Computed values

Task: estimate the HSE03 result for SrBaHfTiO6 (P4/mmm, no. 123) (on the lattice of SrBaHfZrO6).
Answer: calculated band gap 2.68 eV

Task: estimate the GW (G0W0 from PBEsol) result for Sc2GaAlO6 (R3, no. 146).
Answer: calculated band gap 6.86 eV